Simulation summary

ωB97X-D3(BJ) run on the reactant complex of the gas-phase ligand exchange NiH(tmeda)Cl + AlH3 → NiH2(tmeda) + AlH2Cl, triplet; tmeda: tetramethylethylenediamine finished: scissile Ni–Cl bond distance = 2.24 angstrom, Mayer bond index of the Ni-Cl bond that the reaction cleaves = 0.81, scissile Al–H bond distance = 1.68 angstrom, Mayer bond index of the Al-H bond that the reaction cleaves = 0.61, Ni–H distance (bond formed in the reaction) = 1.77 angstrom, Mayer bond order of the new Ni–H bond made by the reaction = 0.34
ωB97X-D3(BJ) run on transition state for the gas-phase silylation reaction NiCl2 + Si2Cl6 → Ni(SiCl3)Cl + SiCl4, reaction path with spin multiplicity 3 finished: Ni-Cl distance (breaking bond) = 2.39 angstrom, bond order (Mayer) of the Ni–Cl bond undergoing cleavage = 0.44, d(Si–Si) of the breaking bond = 2.74 angstrom, MBO(Si–Si) for the bond being broken = 0.39, incipient Ni–Si bond distance = 2.35 angstrom, Ni–Si Mayer bond order (forming bond) = 0.56